Calculated properties

1. rocksalt scandium monoselenide: r²SCAN phonon-limited resistivity at 300 K along the most conductive direction (r2SCAN) 55.80 μΩ cm, r2SCAN electrical resistivity anisotropy ratio (max/min) 1.00, electron-phonon resistivity at 77 K in the Ziman approximation 11.58 μΩ cm, temperature coefficient of resistivity (TCR) due to electron-phonon scattering at 300 K, calculated with r2SCAN 0.345 % per K, τ_Drude (300 K, r2SCAN) 2.4 fs, r2SCAN plasma frequency 6.01 eV
2. Ca2Cu9Au [P-6m2]: r²SCAN phonon-limited resistivity at 300 K along the most conductive direction (r2SCAN) 4.70 μΩ cm, r2SCAN electrical resistivity anisotropy ratio (max/min) 2.04, phonon-limited resistivity at 77 K from the Ziman formula (r2SCAN) 1.25 μΩ cm, temperature coefficient of resistivity (TCR) due to electron-phonon scattering at 300 K, calculated with r2SCAN 0.355 % per K, τ_Drude (300 K, r2SCAN) 18.3 fs, r2SCAN plasma frequency 6.13 eV
3. GaPd2 [Pnma]: r²SCAN phonon-limited resistivity at 300 K along the most conductive direction (r2SCAN) 12.87 μΩ cm, r2SCAN electrical resistivity anisotropy ratio (max/min) 2.63, electron-phonon resistivity at 77 K in the Ziman approximation 3.30 μΩ cm, temperature coefficient of resistivity (TCR) due to electron-phonon scattering at 300 K, calculated with r2SCAN 0.350 % per K, τ_Drude (300 K, r2SCAN) 12.1 fs, r2SCAN plasma frequency 4.86 eV
4. antifluorite Rh2As: r²SCAN phonon-limited resistivity at 300 K along the most conductive direction (r2SCAN) 4.54 μΩ cm, r2SCAN electrical resistivity anisotropy ratio (max/min) 1.00, phonon-limited resistivity at 77 K from the Ziman formula (r2SCAN) 0.69 μΩ cm, temperature coefficient of resistivity (TCR) due to electron-phonon scattering at 300 K, calculated with r2SCAN 0.364 % per K, τ_Drude (300 K, r2SCAN) 27.1 fs, r2SCAN plasma frequency 6.31 eV
5. Hf3C2O [C2/m]: r²SCAN phonon-limited resistivity at 300 K along the most conductive direction (r2SCAN) 16.45 μΩ cm
6. inverse perovskite InNd3N: r²SCAN phonon-limited resistivity at 300 K along the most conductive direction (r2SCAN) 31.85 μΩ cm
7. cubic perovskite NbBaO3: r²SCAN phonon-limited resistivity at 300 K along the most conductive direction (r2SCAN) 9.94 μΩ cm, r2SCAN electrical resistivity anisotropy ratio (max/min) 1.00, electron-phonon resistivity at 77 K in the Ziman approximation 0.51 μΩ cm, temperature coefficient of resistivity (TCR) due to electron-phonon scattering at 300 K, calculated with r2SCAN 0.504 % per K, τ_Drude (300 K, r2SCAN) 22.6 fs, r2SCAN plasma frequency 4.67 eV
8. V2Mo [P-3m1]: r²SCAN phonon-limited resistivity at 300 K along the most conductive direction (r2SCAN) 16.57 μΩ cm, r2SCAN electrical resistivity anisotropy ratio (max/min) 1.18, phonon-limited resistivity at 77 K from the Ziman formula (r2SCAN) 1.72 μΩ cm, temperature coefficient of resistivity (TCR) due to electron-phonon scattering at 300 K, calculated with r2SCAN 0.390 % per K, τ_Drude (300 K, r2SCAN) 8.2 fs, r2SCAN plasma frequency 5.85 eV
9. ZrNb2 [P-3m1]: r²SCAN phonon-limited resistivity at 300 K along the most conductive direction (r2SCAN) 53.08 μΩ cm, r2SCAN electrical resistivity anisotropy ratio (max/min) 1.50, phonon-limited resistivity at 77 K from the Ziman formula (r2SCAN) 13.43 μΩ cm, temperature coefficient of resistivity (TCR) due to electron-phonon scattering at 300 K, calculated with r2SCAN 0.348 % per K, τ_Drude (300 K, r2SCAN) 2.8 fs, r2SCAN plasma frequency 5.09 eV
10. Zr2CO [C2/c]: r²SCAN phonon-limited resistivity at 300 K along the most conductive direction (r2SCAN) 16.51 μΩ cm
11. Sn7Ga [P-43m]: r²SCAN phonon-limited resistivity at 300 K along the most conductive direction (r2SCAN) 27.96 μΩ cm, r2SCAN electrical resistivity anisotropy ratio (max/min) 1.00, phonon-limited resistivity at 77 K from the Ziman formula (r2SCAN) 4.98 μΩ cm, temperature coefficient of resistivity (TCR) due to electron-phonon scattering at 300 K, calculated with r2SCAN 0.354 % per K, τ_Drude (300 K, r2SCAN) 13.2 fs, r2SCAN plasma frequency 3.64 eV
12. rocksalt dysprosium monoarsenide: r²SCAN phonon-limited resistivity at 300 K along the most conductive direction (r2SCAN) 29.66 μΩ cm, r2SCAN electrical resistivity anisotropy ratio (max/min) 1.00, phonon-limited resistivity at 77 K from the Ziman formula (r2SCAN) 4.13 μΩ cm, temperature coefficient of resistivity (TCR) due to electron-phonon scattering at 300 K, calculated with r2SCAN 0.365 % per K, τ_Drude (300 K, r2SCAN) 40.3 fs, r2SCAN plasma frequency 2.02 eV
13. Zn4Cu5Pd4Sr [I4/mcm]: r²SCAN phonon-limited resistivity at 300 K along the most conductive direction (r2SCAN) 6.99 μΩ cm, r2SCAN electrical resistivity anisotropy ratio (max/min) 3.00, phonon-limited resistivity at 77 K from the Ziman formula (r2SCAN) 1.57 μΩ cm, temperature coefficient of resistivity (TCR) due to electron-phonon scattering at 300 K, calculated with r2SCAN 0.355 % per K, τ_Drude (300 K, r2SCAN) 22.1 fs, r2SCAN plasma frequency 4.97 eV
14. Ti4GeN2 [Cmcm]: r²SCAN phonon-limited resistivity at 300 K along the most conductive direction (r2SCAN) 27.24 μΩ cm
15. SnLi6Ge [P4/mmm]: r²SCAN phonon-limited resistivity at 300 K along the most conductive direction (r2SCAN) 15.80 μΩ cm, r2SCAN electrical resistivity anisotropy ratio (max/min) 1.34, phonon-limited resistivity at 77 K from the Ziman formula (r2SCAN) 2.64 μΩ cm, temperature coefficient of resistivity (TCR) due to electron-phonon scattering at 300 K, calculated with r2SCAN 0.382 % per K, τ_Drude (300 K, r2SCAN) 9.5 fs, r2SCAN plasma frequency 5.47 eV
16. Al3NiDy3Ge2 [P-62m]: r²SCAN phonon-limited resistivity at 300 K along the most conductive direction (r2SCAN) 39.70 μΩ cm, r2SCAN electrical resistivity anisotropy ratio (max/min) 1.41, electron-phonon resistivity at 77 K in the Ziman approximation 6.24 μΩ cm, temperature coefficient of resistivity (TCR) due to electron-phonon scattering at 300 K, calculated with r2SCAN 0.370 % per K, τ_Drude (300 K, r2SCAN) 10.9 fs, r2SCAN plasma frequency 3.20 eV